Computed values

PBE gives the orthorhombic Mo$_2$C(010) surface (12.1 Å thick) a ⟨d$_{NN}$⟩ of 2.083 angstrom, a geometric slab thickness excluding atomic radii of 10.71 angstrom and a minimum interatomic distance of 2.024 angstrom. PBE+D3(BJ) predicts that an ultrathin sheet of trigonal TiZrBr$_2$ in P3m1 (2 monolayers) has a cleavage energy E$_{cl}$ of 0.38 J/m^2. PBE gives monoclinic ZnMg$_2$ in C2/c a lattice constant a of 8.918 angstrom, a lattice constant b of 5.298 angstrom, a c-axis length of 5.955 angstrom, a crystal density of 3.218 g/cm^3, a ⟨d$_{NN}$⟩ of 2.919 angstrom and a conventional unit cell angle β of 123.2 deg. PBE predicts that orthorhombic IrHfSi$_2$ in Pmn2$_1$ has an atomic volume of 15.4 Å³ per atom. r2SCAN predicts that Pb4Te3Se in Pmmm has an atomic volume of 33.6 Å³ per atom. PBEsol gives monoclinic Al$_6$P$_2$As$_3$Sb in Cm a ΔE$_f$ of -0.40 eV atom⁻¹. MACE-MPA-0 (machine-learned potential) gives a neutral Sb vacancy (next to 4 Al) in InAl3Sb4 in Pmm2 (32-atom cell, from the pure elements) an E$_{form}$ of 3.07 eV. MACE-MPA-0 (machine-learned potential) gives the corundum-type Rh$_2$O$_3$(0001) surface (7.0 Å thick) a γ$_{surf}$ of 0.82 J/m^2. PBE predicts that the (10-10) surface of wurtzite GaP in P63mc (6.6 Å film) has an EA of 3.90 eV. In experiments on GaP (F-43m), the electron affinity is 4 eV (300 K). WC predicts that Ag substituting for Zn in ZnGeN2 in R3m (14.3% Ag) has a total spin moment per cell of 0.950 Bohr magnetons and a maximum spin magnetic moment on a single atom of 0.170 Bohr magnetons. PBE predicts that a neutral N vacancy (next to 3 Si) in Hf3Si3N8 in R3 (28-atom cell) has a total spin moment per cell of 0.999 Bohr magnetons and a maximum spin magnetic moment on a single atom of 0.074 Bohr magnetons. r2SCAN+rVV10 gives a neutral missing Nb atom in cubic AlRu$_2$Nb in Fm-3m (relative to the pure elements, supercell of 32 atoms) (remark: doubtful: it includes the strain energy of another functional's geometry) an E$_{form}$ of 5.34 eV. PBE gives monoclinic Zr$_3$HfSe$_2$S$_6$ in C2 (remark: doubtful: it includes the strain energy of another functional's geometry) a mixing enthalpy with respect to C222 HfZr$_3$S$_8$ and C222 HfZr$_3$Se$_8$ of 11.54 meV per atom. AM05 gives a neutral Pd vacancy in LaPd3Se4 in Pm-3n (32-atom cell, from the pure elements) (remark: doubtful: it includes the strain energy of another functional's geometry) an E$_{form}$ of 0.56 eV. PBEsol0 predicts that a (11-20)-cut slab of AlBN$_2$ (around 8 Å thick, {110} surface in the parent cubic setting) has a calculated electronic band gap of 4.44 eV. bond-order (force field) gives cubic CdZn$_3$Te$_4$ in P-43m a bulk modulus of 48 GPa. PW91 gives orthorhombic Al$_2$CuAg in Imm2 (remark: without LO-TO splitting) a top zone-centre optical mode of 325 1/cm. HSE06 predicts that the orthorhombic Sn$_2$SiGe(110) surface in Imm2 (H-passivated thin film, t = 12.4 Å) has an ionisation energy of 4.97 eV. PBE predicts that the orthorhombic Pd$_2$GeSi(100) surface in Pmn2$_1$ (6.9 Å thick) has a density of states N(E) averaged over approximately E$_F$ ± 0.2 eV of 0.371 states/eV per atom. PBE gives a neutral I antisite on the Hg site in rhombohedral HgCdAsI in R3m (28-atom supercell) an average outward displacement of the defect's nearest neighbors of 0.481 angstrom and a maximum change in position of a host atom of 0.527 angstrom. SCAN gives a neutral missing Ge atom in monoclinic GeSi$_2$O$_6$ in C2 (relative to the pure elements, supercell of 36 atoms) (remark: doubtful: it includes the strain energy of another functional's geometry) an E$_{form}$ of 13.09 eV. PET-MAD-S 1.6+D3(BJ) (machine-learned potential) gives an ultrathin sheet of trigonal GaInS$_2$ in P3m1 (2 monolayers) a cleavage energy E$_{cl}$ of 0.31 J/m^2. PBEsol predicts that a (100) film of ZrGa3 (about 10 Å thick) has a work function Φ of 4.26 eV. PBEsol predicts that the tetragonal GeSiO$_4$(110) surface in I4$_1$md (8.6 Å thick) has a ⟨d$_{NN}$⟩ of 1.776 angstrom, a geometric slab thickness excluding atomic radii of 8.401 angstrom and a minimum interatomic distance of 1.710 angstrom. vdW-DF-cx predicts that α-SnO in P4/nmm (remark: doubtful: so small a gap may close between the k-points) has a calculated electronic band gap of 0.05 eV. Experiment gives it a band gap of 0.7 eV (indirect, approximate). MACE-MPA-0 (machine-learned potential) gives a neutral Zr antisite on the Ti site in orthorhombic NbTiZrN$_3$ in Imm2 (relative to the pure elements, supercell of 30 atoms) an E$_{form}$ of -0.01 eV. PBE gives the beta-cristobalite SiO$_2$(110) surface in I-42d (12.5 Å thick) a ⟨d$_{NN}$⟩ of 1.605 angstrom, a geometric slab thickness excluding atomic radii of 11.93 angstrom and a minimum interatomic distance of 1.526 angstrom. PBEsol gives monoclinic Sn$_3$SiO$_8$ in C2 an electron effective mass m* of 0.28 m₀. PBE+D3(BJ) gives orthorhombic In$_2$Al$_2$AsSb$_3$ in Cmm2 an atomic volume of 30.2 Å³ per atom. r2SCAN gives CsLiCrO4 in F-43m an atomic volume of 19.1 Å³ per atom. PBEsol predicts that the (100) surface of PtCoAl in I4mm (4.1 Å film) has a work function Φ of 4.55 eV. r2SCAN predicts that cubic Sc$_3$HfN$_4$ in Pm-3m has a calculated electronic band gap of 0.00 eV.